DFT results

## C14H11CdClN4S in P-1
r²SCAN+rVV10 results
DOS effective mass md* of the conduction band: 7.4 m_e
300 K effective density of conduction-band states NC: 5.1e+20 cm^-3
gap to the next-higher conduction band: 0.01 eV
hole effective mass: 6.7 m_e
hole DOS effective mass: 5.0 m_e
VB effective density of states at 300 K: 2.8e+20 cm^-3

## ZnAlBS4 in I-4
r²SCAN shifted to the HSE06 gap results
photon energy hν at the 1 per micron onset of direct absorption: 4.49 eV
calculated E_onset − Eg: 0.41 eV
photon energy hν at the 10 per micron onset of direct absorption: 4.84 eV
direct contribution to the absorption coefficient at 589 nm: 0.00 per μm
ideal solar conversion efficiency of a 0.5 micron thick PV cell without phonon-assisted absorption: 0.0 %

## La2ZnHfO6 in R-3
r2SCAN results
hafnium 5d occupation number per atom: 1.7
VBM-referenced center of mass of the occupied Hf 5d partial DOS: -3.11 eV
oxygen 2p occupation number per atom: 4.9
VBM-referenced center of mass of the occupied O 2p partial DOS: -2.17 eV

## SrPbTi2O6 in Amm2
r2SCAN results
principal component of the electric field gradient at the titanium site: 2.21 ×10²¹ V/m²
asymmetry parameter η of the Ti EFG tensor: 0.31
size of the Ti NMR quadrupolar coupling CQ: 13.2 MHz
position of the highest-frequency peak in the titanium NQR spectrum: 2.80 MHz

## wurtzstannite Cu2HgGeS4
r2SCAN results
size of the Ge NMR quadrupolar coupling CQ: 2.66 MHz
position of the highest-frequency peak in the germanium NQR spectrum: 0.443 MHz

## La4Pd12Ga in Im-3m
r2SCAN results
elastic constant C11: 165 GPa
elastic constant C12: 99.5 GPa
elastic constant C44: 21.6 GPa

## Sc4Ir2Pt in R-3m
r2SCAN results
⟨V_Bader⟩(Sc): 11.0 Å3
⟨V_Bader⟩(Ir): 31.9 Å3
⟨V_Bader⟩(Pt): 23.8 Å3

## HgSnBrCl in Pm
r²SCAN+rVV10 results
energy offset between the first and second valence bands: 1.82 eV

## Tl(HF)2(AsF6) in C2/m
r2SCAN results
r2SCAN-calculated gap in the absence of spin-orbit effects: 5.46 eV

## RbNiPaS3 in Cmcm
HSE06 results
calculated E_gap: 1.52 eV

## RbAgB2Br8 in R-3
r²SCAN+rVV10 results
ab-plane effective electron mass: 0.45 m_e
effective electron mass in the c direction: 0.84 m_e

## CsZnCrSe3 in P21/m
r²SCAN+rVV10 results
conduction-band effective mass along the [101] axis: 0.43 m_e
electron mass parallel to the b-axis: 1.2 m_e
electron m* at 5° relative to [10−1]: 2.2 m_e